Q: What does r2SCAN+U give for BaCoSiO₄ in P6₃, #173?
A: The density ρ is 4.53 g/cc.

Task: estimate the r2SCAN+U+rVV10 result for Rb3Fe2Cl8 in Amm2.
Answer: density ρ 2.81 g/cc

Task: estimate the DFT-r2SCAN result for ErCl₃ in R3̄c, #167.
Answer: density ρ 4.12 g/cc and formation energy ΔE_cp relative to the most competing phases 20 meV per atom
In experiments on ErCl3 (monoclinic, C2/m), the density is 3.77 g/cm³ (298 K, X-ray density).

Q: What does DFT-r2SCAN give for AlPO4 in C2?
A: The density ρ is 1.96 g/cc, the formation energy ΔE_cp relative to the most competing phases is 21 meV per atom and the cohesive energy E_c is 5.90 eV/atom.
Measurements on AlPO4 (phase not stated) find a density of 2566 kg/m³ (298 K).

Task: estimate the DFT-r2SCAN result for rock salt LuN.
Answer: density ρ 11.81 g/cc, formation energy ΔE_cp relative to the most competing phases -730 meV per atom and cohesive energy E_c 6.63 eV/atom
In the lab, it shows a density of 11.59 g/cm³ (cubic, theoretical density).

Q: What does vdW-DF-cx give for BiBr in C2/m, #12?
A: The density ρ is 7.00 g/cc and the formation energy ΔE_cp relative to the most competing phases is 33 meV per atom.

Task: estimate the DFT-r2SCAN result for La₃Mn₂N₅ in Immm, #71.
Answer: density ρ 6.78 g/cc, cohesive energy E_c 5.41 eV/atom and DOS at E_F 0.18 per eV per atom

Task: estimate the DFT-PBE result for Cs₃NaSn₄ in Cmcm, #63.
Answer: density ρ 3.88 g/cc, formation energy ΔE_cp relative to the most competing phases 55 meV per atom and cohesive energy E_c 2.25 eV/atom